Q: What does HSE give for Mn₂FeGa(110) surface (Fm3̄m) (6.1 Å film)?
A: The largest single-site spin moment (m_max) is 3.883 μ_B.

Q: What does GGA-PBEsol give for RbNiInCl₆(112̄0) surface (P312) (12.7 Å film)?
A: The largest single-site spin moment (m_max) is 1.460 μ_B.

Task: estimate the GGA-PBEsol result for chromium oxide trifluoride (P4₁).
Answer: largest single-site spin moment (m_max) 0.814 μ_B

Q: What does LDA+U give for Ti₃VO₈ (P2/m)?
A: The largest single-site spin moment (m_max) is 1.006 μ_B.

Q: What does r²SCAN give for CrAsSe (P2₁3)?
A: The largest single-site spin moment (m_max) is 3.072 μ_B, the VRH Poisson's ratio is 0.222, the longitudinal wave velocity of the polycrystalline aggregate is 5.352 km s⁻¹, the transverse sound velocity v_t of the polycrystalline aggregate is 3.199 km s⁻¹ and the elastic Debye temperature θ_D is 393.9 K.

Task: estimate the GGA-PBEsol result for potassium chromite (P6₃/mmc) (remark: not the ground state).
Answer: largest single-site spin moment (m_max) 2.571 μ_B

Q: What does HISS give for the (100) surface of Sr2MnTeO6 (I4/m) (5.6 Å film) (remark: not the ground state)?
A: The largest single-site spin moment (m_max) is 2.702 μ_B.

Q: What does r2SCAN+rVV10 give for Ir incorporated on the Ti sublattice in LiNbO3-type zinc metatitanate (1 in 8) (remark: doubtful: differences from other cells or methods may come from unequal k-meshes, smearings or other settings)?
A: The largest single-site spin moment (m_max) is 0.539 μ_B.

Task: estimate the Hartree-Fock result for HoBi₂O₄Cl (P4/mmm).
Answer: largest single-site spin moment (m_max) 4.007 μ_B

Task: estimate the HSE result for the (001) surface plane of ferberite (iron(II) tungstate) (9.8 Å film).
Answer: largest single-site spin moment (m_max) 3.568 μ_B

Q: What does r²SCAN give for Se incorporated on the I sublattice in a sheet of strontium hydride iodide (1 in 8) (remark: doubtful: two programs disagree under PBEsol)?
A: The largest single-site spin moment (m_max) is 0.658 μ_B.

Task: estimate the r²SCAN result for a neutral vacancy on the Ca sublattice in CaB₂S₄ (Cc) (42-atom cell).
Answer: largest single-site spin moment (m_max) 0.151 μ_B

Task: estimate the GGA-PBEsol result for Cs₂NaCrF₆(110) surface (Fm3̄m) (12.2 Å film).
Answer: largest single-site spin moment (m_max) 2.503 μ_B

Q: What does optPBE-vdW give for SrNi₂F₆ (P3̄1m)?
A: The largest single-site spin moment (m_max) is 1.685 μ_B.

Task: estimate the GGA-PBEsol result for Ta substituting for Hf in HfMn (Fd-3m) (1 in 12) (remark: doubtful: two programs disagree under PBEsol).
Answer: largest single-site spin moment (m_max) 0.562 μ_B

Task: estimate the BEEF-vdW result for Sn incorporated on the In sublattice in Gd₃InO₆ (Cmc2₁) (1 in 4).
Answer: largest single-site spin moment (m_max) 6.758 μ_B